Computed values

| Crystal | System | Functional | Remark | Formation energy (charge -1) [eV] |
|---|---|---|---|---|
| interstitial fluorine in amorphous indium gallium oxide (In:Ga = 3:1) | average over sites, Fermi energy at the conduction band bottom, with respect to ½F2 | HISS | a learned potential made the glass; not checked against measurements | -3.33 |